[PBEsol ΔSCF on r2SCAN+rVV10 geometries] α-cristobalite SiO2(101) with 4.9 single silanols per nm², C atom (in C6H15HfN2; bonded to H, N, C and Hf) of the adsorbed product of the step O-Hf(NEtMe)3* → O-Hf(NEtMe)(NMeCHMe)* + HNEtMe (earlier: Hf(NEtMe)4 binds at O-H and loses NEtMe as HNEtMe), coverage 0.61 per nm² (remark: not checked against measurements; the product may have lower forms): C 1s core-level shift with respect to C bound to 2 H, N and C in gaseous TEMAH = -1.84 eV
[r2SCAN ΔSCF] diamond (carbon), Ir at a substitutional site (Ir_C), charge -1, atom: C with 3 C at 1.50 Å and 1 Ir at 1.84 Å, 1.8 Å from the defect (remark: such values missed their lab check): C 1s XPS chemical shift relative to the defect-free host = -3.39 eV, initial-state contribution to the C 1s core-level shift relative to the perfect crystal = -3.07 eV, final-state term of the C 1s CLS (referenced to the defect-free bulk) = -0.32 eV
[r2SCAN ΔSCF on r2SCAN+rVV10 geometries] Ru(0001), with a quarter layer of O in hcp hollows (2×2), C atom (bonded to 2 O) of intact adsorbed CO2, coverage 0.99 per nm² (remark: not checked against measurements): C 1s CLS relative to C coordinated to 2 O in an isolated CO2 molecule, with the pre-adsorption surface work function added = -3.02 eV, carbon 1s chemical shift (initial-state part, relative to carbon bonded to 2 O in CO2 vapour, after adding the work function of the surface without adsorbates) = 1.12 eV, final-state (FS) term of the C 1s CLS (ref. C bound to 2 O in CO2 gas, adsorbate-free surface WF added) = -4.14 eV
[HSE06 ΔSCF on r2SCAN+rVV10 geometries] amorphous InGaZnO4 surface at a coverage of 6.9 OH per nm², C atom (in a molecule with no bond to the surface; bonded to 3 C and Ru; one of 2 alike) of intact adsorbed Ru(EtCp)2, adsorption density 0.86 nm⁻² (remark: not checked against measurements; one small patch, and a learned potential made the glass; the surface is metastable, as it has a lower form): core-level C 1s binding-energy shift (relative to C bonded to 3 C and Ru in gaseous Ru(EtCp)2) = -0.38 eV
[RPBE ΔSCF on r2SCAN+rVV10 geometries] p(2×1)-O/Mo(110) (0.5 ML, threefold hollow), C atom (in C8H10O2Ru; bonded to O and Ru) of reacted tricarbonyl(2,3-dimethylbutadiene)ruthenium (split into C8H10O2Ru (on Mo and O) and CO (on Mo)), adsorption density 0.89 nm⁻² (remark: not checked against measurements; other products may be lower): C 1s core-level shift (work function of the adsorbate-free surface added) with respect to C bound to O and Ru in gaseous Ru(dmbd)(CO)3 = -1.55 eV
[r2SCAN ΔSCF on r2SCAN+rVV10 geometries] monoclinic HfO2(-111) hydroxylated to 2.3 bridged and 2.3 terminal OH groups/nm², C atom (bonded to 3 H and C; one of 6 alike) of intact adsorbed SiH2(NHtBu)2, adsorption density 0.76 nm⁻² (remark: not checked against measurements): core-level C 1s binding-energy shift (relative to C bonded to 3 H and C in gaseous SiH2(NHtBu)2) = -0.75 eV, initial-state part of the C 1s shift (relative to C bonded to 3 H and C in gaseous SiH2(NHtBu)2) = 0.37 eV, final-state (screening) part of the C 1s shift (relative to C bonded to 3 H and C in gaseous SiH2(NHtBu)2) = -1.12 eV
[PBEsol ΔSCF on r2SCAN+rVV10 geometries] pristine β-Si3N4(0001), C atom (bonded to H and 2 C, and to Si of the surface; one of 2 alike) of intact adsorbed pyridine, adsorption density 0.67 nm⁻² (remark: not checked against measurements; the surface is metastable, as it has a lower form): core-level C 1s binding-energy shift (relative to C bonded to H and 2 C in gaseous pyridine, 1.39 and 1.39 Å from its heavy neighbours) = -1.07 eV
[r2SCAN ΔSCF on r2SCAN+rVV10 geometries] amorphous Al2O3 surface at a coverage of 7.2 OH per nm², C atom (bonded to 3 H and S) of intact adsorbed MeSO3H, adsorption density 0.90 nm⁻² (remark: not checked against measurements; one small patch, and a learned potential made the glass; the surface is metastable, as it has a lower form; at best metastable, as a reacted form is lower): ΔE_B(C 1s) relative to gas-phase MeSO3H (C bound to 3 H and S) = -0.98 eV, initial-state part of the C 1s shift (relative to C bonded to 3 H and S in gaseous MeSO3H) = -0.13 eV, final-state (screening) part of the C 1s shift (relative to C bonded to 3 H and S in gaseous MeSO3H) = -0.85 eV